Computed values

formula  symmetry  case  measured  method  remark  ionization potential [eV]
HgGeSe  P21/m  (010) surface, 5.9 Å film  -  PBEsol  -  4.85
Mg₂AuGaSe₄  I4̄2m  (100) face, 11.9 Å slab  -  PBEsol  -  6.03
In4GaNAs4  I-4  (100) surface, 9.1 Å film  -  PBEsol  -  5.00
LiNd₂O₃H  Immm  (010) face, 3.6 Å slab  -  HSE06  -  5.28
ZrO₂  -  (001)-oriented film, ca. 8 Å thick, outermost oxygen exchanged for selenium  -  PBE0@PBE  -  6.72
BaSnO₃  C2/c  (010) face, 10.4 Å slab  BaSnO3 (Pm-3m): ionisation energy 7.01 eV  r²SCAN  -  4.36
Pb₂SnSe₃  Cmmm  (010) face, 9.1 Å slab  -  WC  -  4.17
In₃P₂As  P6₃mc  (101̄0) face, 7.3 Å slab  -  r²SCAN  -  5.24
Ba₄SbTe₂Br  I4/mmm  (100) face, 13.8 Å slab  -  LDA  -  3.58
FrPbBi  Imm2  (010) surface, 7.2 Å film  -  r²SCAN  -  3.44
Y₂CI₂  P3̄m1  2D sheet, 2-layer  -  HSE06+D3  -  5.61
CdS  Pmmn  (010) face, 12.7 Å slab  CdS (P63mc): ionisation energy 7.21 eV  LDA  -  6.09
RbLi₂BiCl₆  R3̄  (112̄0) face, 13.1 Å slab  -  HSE06  doubtful: the cells may differ in a second way, such as a distortion that only some of them made, so their differences needn't come from the stated change  7.67
KCuCl₂  -  (112̄0)-oriented film, ≈10-Å-thick layer with the outermost K substituted by Na, indices in the ordered crystal's lattice basis  -  HSE06  -  6.85
Cd₂STe  Pmn2₁  (100) face, 10.9 Å slab  -  HSEsol  -  6.12
CdSn₃Se₄  R3̄m  (101̄0) face, 6.0 Å slab  -  HSE06  -  4.92
MgZrN₂  I4₁/amd  (101) face, 12.0 Å slab  -  HSE06  -  4.83
Mg2CdHgSe4  Cm  (010) surface, 10.7 Å film  -  HISS+SOC  -  6.63
Sn₂Se₃  Pnma  (010) face, 6.0 Å slab  -  PBEsol  doubtful: the cells may differ in a second way, such as a distortion that only some of them made, so their differences needn't come from the stated change  5.56
HfSeTe  F4̄3m  (001) face, 10.9 Å slab  -  HSE06  -  5.57
LiN₃  R3̄m  (112̄0) face, 8.1 Å slab  -  sX-LDA  -  6.69
Bi3SeS3  P21/m  (010) surface, 7.7 Å film  -  PBEsol  -  4.58
Hg₂ZnSe₃  P3m1  (112̄0) face, 10.5 Å slab  -  TASK  -  5.65
FeF₂  C2/m  (110) face, 9.2 Å slab  -  PBEsol  not the ground state  4.50
InGaPSb  P3m1  (11-20) surface, 4.2 Å film  -  PBEsol+D3(BJ)  -  5.27
Be₂SnGeP₄  I4̄  (100) face, 13.2 Å slab  -  r²SCAN  doubtful: the cells may differ in a second way, such as a distortion that only some of them made, so their differences needn't come from the stated change  5.22
CdAs₂  Pna2₁  (110) face, 9.9 Å slab  -  PBEsol  -  4.62
ZnTa2O6  Imm2  (100) surface, 11.3 Å film  -  r²SCAN  -  7.11
Ga2O3  Pbcn  (100) surface, 3.7 Å film  -  PBEsol  -  6.67
Ba₂SnBi₂  Cmc2₁  (100) face, 9.4 Å slab  -  HISS  -  3.23
Cd₃HgS₃Se  Cm  (010) face, 4.2 Å slab  -  LDA  -  6.04
scheelite ScVO₄  -  (001) face, 5.3 Å slab  -  PBEsol  -  7.84